DFT results

β-Si3N4(0001) with 6.0 F and 6.0 NH per nm², etch step (*N)2SiF2 + HCl(g) → (*N)SiClF2 + *NH (HCl breaking the Si-N back bond; once the site has reacted with 1 HF; the site also has a dative bond to *NH2), 1.50 nm² cell / HSE06-D3(BJ)//r2SCAN+rVV10 with a ωB97M-V cluster correction (remark: r2SCAN+rVV10 missed its lab check on barriers) / activation barrier (from the adsorbed state) 2.41 eV / transition-state energy (relative to the separated reactants) 2.08 eV
hydroxylated m-ZrO2(-111) with 4.5 bridging OH per nm², reaction O-H* + HfCp(NMe2)3 → O-Hf(C5H5)(NMe2)2* + HNMe2 (first ligand exchange), in-plane supercell area of 1.33 nm² / r2SCAN+rVV10 (remark: this method missed its lab check on barriers) / activation barrier (from the adsorbed state) 0.37 eV / transition-state energy (relative to the separated reactants) -1.21 eV / reverse barrier (from the adsorbed products) 1.24 eV / overall barrier (largest rise from any state to a later one, desorption included) 0.37 eV
otherwise clean Ge(001)-2×1 with an in-plane strain of −1.5%, reaction SiH2Cl* → SiHCl* + H* (decomposition of an adsorbed fragment; the group's H moves to a surface Ge atom that is three or more bonds from its site, and its Si atom bonds to a surface Ge atom that is two bonds from its site) at the two atoms of one dimer (Ge-SiH2Cl and Ge-Cl), A = 2.48 nm² per surface cell / rev-vdW-DF2//r2SCAN+rVV10 (remark: r2SCAN+rVV10 missed its lab check on barriers; a higher saddle may lie on the way; a lower path may exist; a state with two lone dangling bonds may have a lower, spin-polarized form; other bonds change too; the reference surface relaxed to a lower form; the surface rearranged as it relaxed) / activation barrier 1.64 eV / reverse barrier 0.97 eV
α-cristobalite SiO2(101) at a hydroxyl coverage of 4.9 nm⁻² (one OH per silanol Si), reaction O-AlMe(OH)* + H2O → O-Al(OH)2* + CH4 (co-reactant's ligand exchange; following O-H* + AlMe3 → O-AlMe2* + CH4 and then O-AlMe2* + H2O → O-AlMe(OH)* + CH4; the grafted Al is bonded to one O and one OH of the surface), in-plane supercell area of 1.63 nm² / r2SCAN+rVV10 (remark: this method missed its lab check on barriers) / activation barrier (from the adsorbed state) 1.32 eV / transition-state energy (relative to the separated reactants) 0.21 eV / reverse barrier (from the adsorbed products) 1.77 eV
otherwise H-covered Si(001)-2×1 with rebonded SB steps, reaction Br* + H* → HBr(g) (recombinative desorption) at the two atoms of the upper terrace's last dimer (Si-Br and Si-H), 4.73 nm² cell / r2SCAN+rVV10 (remark: this method missed its lab check on barriers; a structure isn't fully relaxed; no saddle was found) / activation barrier 3.01 eV
fluorinated α-Al2O3(0001), with 15.3 F per nm², ligand transfer F* + TiCl4 → Cl* + TiFCl3, which hands Cl to a top Al atom (originally bonded to 3 O and 3 F; already with 2 Cl in place of as many F), 1.37 nm² cell / r2SCAN+rVV10 (remark: this method missed its lab check on barriers; a higher saddle may lie on the way; a lower path may exist; a surface atom is also pulled from its site; the saddle may be that of another motion) / activation barrier (from the adsorbed state) 2.03 eV / transition-state energy (relative to the separated reactants) 1.67 eV / reverse barrier (from an intermediate) 0.76 eV
hydroxylated bixbyite Y2O3(111) with 3.1 bridging OH/nm², reaction O-H* + YCp3 → O-Y(C5H5)2* + CpH (first ligand exchange), A = 1.94 nm² per surface cell / HSE06-D3(BJ)//r2SCAN+rVV10 (remark: r2SCAN+rVV10 missed its lab check on barriers; a higher saddle may lie on the way) / activation barrier (from the adsorbed state) 0.80 eV / transition-state energy (relative to the separated reactants) -1.04 eV / reverse barrier (from the adsorbed products) 0.48 eV / overall barrier (largest rise from any state to a later one, desorption included) 0.87 eV
rutile-phase TiO2(110) without adsorbates, reaction ZnEt2 → ZnEt* + Et* (dissociative adsorption), A = 1.15 nm² per surface cell / rev-vdW-DF2//r2SCAN+rVV10 (remark: r2SCAN+rVV10 missed its lab check on barriers; sensitive to the slab's thickness) / activation barrier (from the adsorbed state) 0.27 eV / transition-state energy (relative to the separated reactants) -0.48 eV / reverse barrier 0.59 eV / overall barrier (largest rise from any state to a later one) 0.27 eV